Simulation summary

According to r²SCAN with HSE06 band edges, an oxygen-site vacancy in ordered Hf0.5Zr0.5O2 (space group #115) (2g site at (0, 0.5, 0.2)) (remark: further charges may be stable) has a transition level ε(+2/0) measured from the VBM of 4.61 eV and a transition level ε(+2/0) measured down from the CBM of 1.35 eV. At the hybrid DFT (HSE06) level, a (11-20) slab of B12BaH12 (space group #159) (top layer a half-occupied layer of H, then a half-occupied layer of H, a half-occupied layer of H, B, H, B, B, a half-occupied layer of H and B, from the bulk band edges) shows a CBM depth below vacuum of 1.46 eV. According to DFT (r2SCAN), a (111) slab of LaRh4Sr (space group #216) (top layer a half-occupied layer of Rh, then Sr and, on the other side, top layer a half-occupied layer of Rh, then La) has a γ_avg of 1.38 J m-2 and a mean surface stress (fxx + fyy)/2 (tension positive) of 2.9 N/m. At the r²SCAN with HSE06 band edges level, a sulfur-site vacancy in Cu2Ga2S3Te (space group #5) (Wyckoff position 4c at (0.25, 0.28, 0.75)) (remark: further charges may be stable) shows an acceptor ionization energy (0/-1) of 1.36 eV, a transition level ε(0/-1) measured down from the CBM of 0.41 eV, a transition level ε(-1/-2) measured from the VBM of 1.42 eV and a transition level ε(-1/-2) measured down from the CBM of 0.35 eV. At the r²SCAN with HSE06 band edges level, a zirconium atom occupying an yttrium lattice site in X1-O5SiY2 (atomic position 4e: 0.03, 0.13, 0.23) shows a transition level ε(+1/0) measured from the VBM of 5.21 eV, a donor ionization energy (+1/0) of 1.31 eV, an acceptor ionization energy (0/-1) of 5.69 eV and a transition level ε(0/-1) measured down from the CBM of 0.83 eV. According to DFT (r2SCAN), N on P's site next to Zn on Ga's site in zinc-blende GaP (space group F-43m) has an E_rel (lowest found at r = 4.52 Å, q = -1, zero at the nearest pair) of 0.20 eV. At the DFT (r2SCAN) level, a (100) slab of Nb6SbTe (space group #200) (top layer Nb2Te, then Nb) shows a vacuum work function of 3.74 eV. According to r²SCAN+rVV10 with HSE06 band edges, Mg on Ga's site in Ga5As3Se3 (space group Pmm2) (site 2g at 0 0.34 0.01, in the growth that favours it most) (remark: further charges may be stable) has a formation energy in the +1 charge state with the Fermi level at the valence band maximum of 0.99 eV, a formation energy in the 0 charge state with the Fermi level at the valence band maximum of 0.88 eV and a formation energy in the -1 charge state with the Fermi level at the valence band maximum of 1.42 eV.